Computed values

Compound & Case & Theory & Remark & IR intensity per cell with the field normal to the surface [km/mol] \\
\hline
α-cristobalite SiO2(101) slab bearing 4.9 single silanols (≡Si-OH) per square nanometer of surface & band of the bend of OH bonded to Si (mixed with the Si-O stretch of OH bonded to Si; one mode per cell) at the reacting site before the step O-HfBr3* + H2S → O-HfBr2(SH)* + HBr (earlier: HfBr4 binds at O-H and loses Br as HBr), 1.6 nm² supercell & DFT-PBEsol & not checked against measurements & 39 \\